First-principles data

[r2SCAN+rVV10] alpha-cristobalite SiO2 (101) surface carrying 4.9 × 10¹⁴ single silanols/cm², band of the Si-O stretch of O bonded to Hf and Si (mixed with the Si-O stretch of OH bonded to Si; one mode per cell) at the reacting site after the step O-Hf(OMe)3* → O-HfH(OMe)2* + H2C=O (earlier: Hf(OMe)4 monomer binds at O-H and loses OMe as MeOH), A_cell = 1.6 nm² (remark: the product may have lower forms): mean length of the bonds involved in the stretch = 1.612 Å, axial component of the bond's Cartesian interatomic force constant = 26.1 eV/Å², fraction of the band's vibrational character from the assigned motion = 46 %
[GGA-PBEsol] hydroxylated monoclinic HfO2(001), with 7.6 bridging OH per nm², band of the O-H stretch of hydrogen-bonded OH bonded to two Hf (the higher in wavenumber of 2 such; one mode per cell) at the reacting site after the step O-H* + (O)2HfCl2* → (O)3HfCl* + HCl (earlier: HfCl4 binds at O-H and loses Cl as HCl, then the grafted group loses Cl as HCl to another O-H; one surface proton had also moved), 1.1 nm² cell (remark: the product may have lower forms): mean length of the bonds involved in the stretch = 1.002 Å